Formula	Space group	Case	measured	Functional	Remark	Result
Al$_{5}$Co	P$\bar{3}$m1	(10$\bar{1}$0) facet, 9.7 Å film	-	HSE	-	density of states within about 0.2 eV of the Fermi level 0.298 states/eV per atom; spin polarisation near the Fermi level -8.54 %; largest spin moment on one atom 1.806 μB
AlCa$_{3}$Cu$_{2}$Ni$_{6}$	C2/m	neutral point defect V$_{\mathrm{Cu}}$, 36-atom cell	-	BEEF-vdW	-	density of states within about 0.4 eV of the Fermi level 0.642 states/eV per atom
Al$_{5}$PtRh$_{4}$	P4/mmm	(110) facet, 4.2 Å film	-	HSE	-	density of states within about 0.2 eV of the Fermi level 0.320 states/eV per atom
Fe$_{2}$MnNiPt$_{2}$	P4/mmm	-	-	GGA-PBEsol	not the ground state	density of states within about 0.4 eV of the Fermi level 1.024 states/eV per atom; spin polarisation near the Fermi level -26.51 %; largest spin moment on one atom 3.216 μB
Cd$_{6}$S$_{2}$Se$_{5}$Zn	R3m	neutral point defect V$_{\mathrm{Cd}}$ (site 1 of 6), 42-atom cell, from the pure elements	-	HSE	doubtful: it includes the strain energy of another functional's geometry	formation energy 4.4 eV
Mn2Pd3Au6	C2/m	-	-	r²SCAN	-	density of states within about 0.4 eV of the Fermi level 0.346 states/eV per atom; spin polarisation near the Fermi level -17.27 %; largest spin moment on one atom 4.238 μB
Al$_{3}$Ge$_{2}$Sc$_{2}$	C2/m	-	-	HISS	-	density of states within about 0.2 eV of the Fermi level 0.258 states/eV per atom
As$_{3}$Ga$_{2}$In$_{3}$P$_{2}$	Cm	point defect Se$_{\mathrm{P}}$ (next to 2 Ga and 2 In), 1 in 6	-	r2SCAN+rVV10+SOC	doubtful: it includes the strain energy of another functional's geometry	substitution energy 0.4 eV
GaInS$_{2}$	Cm	ultrathin sheet, 3 layers	-	HSE03	doubtful	ionization potential 5.7 eV
hcp Al	-	(10$\bar{1}$1) facet, 15.3 Å film	Al (Fm-3m): mean surface energy 0.98 J/m²	GGA-PBEsol	-	surface energy 1.0 J/m²
Ac$_{2}$H$_{4}$S	R$\bar{3}$m	-	-	HSE	-	calculated widest gap near the Fermi level 3.507 eV; calculated gap between filled and empty levels 3.507 eV
AsSe$_{3}$Tl	P2$_{1}$	(100) facet, 14.3 Å film	-	HSE	-	calculated smallest direct gap 1.525 eV
TlF3	Pnma	(100) surface, 8.8 Å film	-	GGA-PBEsol	-	surface energy 0.7 J/m²
HgSe$_{2}$Sn	R3m	ultrathin sheet, 2 layers	-	rVV10	doubtful	ionization potential 4.7 eV
A15 SbV$_{3}$	-	point defect Si$_{\mathrm{Sb}}$, 1 in 8	-	r2SCAN+SOC	-	density of states within about 0.4 eV of the Fermi level 0.815 states/eV per atom
Au$_{2}$Cu	Pnma	-	-	HSE	-	density of states within about 0.4 eV of the Fermi level 0.235 states/eV per atom